Ru3WO8 (space group Immm); r2SCAN; mean W–neighbor distance (6 nearest neighbors) 1.931 Å
WGe₃O₈ (space group Immm, no. 71); PBEsol; mean W–neighbor distance (6 nearest neighbors) 1.970 Å
ordered Mo₀.₂₅W₀.₇₅O₃ (space group Pm, no. 6); HSE06; mean W–neighbor distance (6 nearest neighbors) 1.929 Å; mean Mo–neighbor distance (6 nearest neighbors) 1.927 Å
Y₂MoWO₈ (space group C2, no. 5); r2SCAN; mean W–neighbor distance (6 nearest neighbors) 1.967 Å; mean Mo–neighbor distance (6 nearest neighbors) 2.076 Å